r²SCAN gives an O atom (bonded to 1 In and 2 Ga; 3.02 Å from the defect) at an O vacancy holding one H (charge +1; as H on metal; the missing O was bonded to 1 In and 2 Ga; nearest metals Ga at 1.6 Å, In at 2.3 Å, Ga at 2.7 Å, Ga at 2.9 Å and Ga at 3.2 Å) in amorphous ternary oxide containing indium and gallium in a mole ratio of 1 to 5 (remark: not checked against measurements; a learned potential made the glass; includes a lasting rearrangement of the glass; without the cell's charged background, about 0.2 eV higher per unit of positive charge; with the core hole its sign may differ) an initial-state O 1s binding energy relative to the average for oxygen in the defect-free film of 0.14 eV and an initial-state O 1s core-level binding energy shift relative to the same atom in the defect-free structure of 0.15 eV.
r2SCAN on HSE06 geometries predicts that La on Hf's site next to Sc on Hf's site in monoclinic HfO2 (P21/c) (charge -1, spin 1/2, about C1 symmetry, nucleus: O with 3 Hf at 2.04 to 2.13 Å, 4.88 Å from the atom with the most spin) (remark: this charge is never the stable one; in a test radical the isotropic part was over 25% off the all-electron value) has a ¹⁷O hyperfine coupling (A_xx + A_yy + A_zz)/3 of -4.41 MHz and a uniaxial hyperfine constant b of the oxygen-17 nucleus (A∥ = a + 2b) of -3.58 MHz.
rev-vdW-DF2//r2SCAN+rVV10 predicts that the etch step F(g) → F (on the site's own Ge), with the surface's Ge-Ge (the named bond) parted (the first reaction of F• near the Ge-Ge chain bond of (*Ge)(*GeF)GeF2; once the site has reacted with 1 F2) on Ge(110) covered by 1 ML F (one per top Ge atom) (1.36 nm² cell) (remark: not checked against measurements) has a reaction energy ΔE_r from the isolated reactants to the product of -3.41 eV.
r2SCAN on HSE06 geometries predicts that a cadmium-for-silicon substitution (Cd_Si) in zinc-blende SiGe (an ordered alloy, charge -1, spin 1/2, about Cs symmetry, nucleus: Ge with 4 Si at 2.39 to 2.40 Å, 3.79 Å from the atom with the most spin) (remark: sensitive to the k-mesh; the isotropic part lacks core polarization) has an a_iso(⁷³Ge) of -7.03 MHz and an anisotropic ⁷³Ge hyperfine coupling constant b (A∥ = a + 2b) of -1.97 MHz.
r²SCAN predicts that Be on Ga's site next to Be on Ga's site in wurtzite GaN (P63mc) (charge -1, Cs symmetry, local vibrational mode: the 9th highest of 9, in a phonon gap) has a tilt of the oscillation direction away from the c-axis for the defect's beryllium with the smaller separation from its nearest nitrogen of 6 degrees.
r²SCAN predicts that one N atom replacing one O atom in amorphous In-Ga-Zn oxide (In:Ga:Zn atomic ratio 1:1:4) (charge +1, as N bonded to an O, with O bonded to Zn at 2.16 Å, In at 2.32 Å, and N bonded to Ga at 1.91 Å, Zn at 2.08 Å, In at 2.12 Å) (remark: a learned potential made the glass) has an O-N bond length of 1.504 Å, a harmonic wavenumber of the highest localised defect vibration (host immobilised) of 816 1/cm, a Bader effective charge of that O of -0.85 e and a Bader effective charge of that N of -0.92 e.
r2SCAN with a full core hole predicts that an O atom (of a hydroxyl; neighbours Zn at 1.97 Å (which has 4 O), Zn at 2.07 Å (4 O), In at 2.27 Å (5 O); H at 0.969 Å; 0.97 Å from the defect) at interstitial H (charge +1; as a hydroxyl; nearest metals Zn at 2.4 Å, Zn at 2.5 Å, Zn at 2.7 Å, In at 2.8 Å and Zn at 3.0 Å) in amorphous ternary oxide containing indium and zinc in a mole ratio of 1 to 3 (1 eV broadening, energy scale calibrated to ZnO's measured peak) (remark: not checked against measurements; a learned potential made the glass) has a peak absorption cross section at the oxygen K edge (1st peak out of 3) of 1.38 Mb, an absolute height of the 2nd of 3 peaks in the oxygen K-edge absorption spectrum of 1.00 Mb and an O K-edge NEXAFS cross section at the 3rd of 3 maxima of 0.50 Mb.
PBEsol ΔSCF on HSE06 geometries predicts that an O atom (bonded to 2 Si at 1.62 to 1.68 Å with an angle of 116°; 3.0 Å from the defect's centre; 0.4 Å into the amorphous SiO2 from the interface) at a Ge dangling bond (backed by two Si and one Ge) (charge 0; spin moment 1 μB; 1.4 Å into the Si0.75Ge0.25 from the interface) in a stack of SiO2 on relaxed Si0.75Ge0.25(001) (remark: atoms' shifts narrowly missed their lab check; one small model of the interface; the alloy is an ordered stand-in; the mean of any spin-split line) has an E_B(O 1s, with defect) − E_B(O 1s, same atom without defect) of -0.03 eV.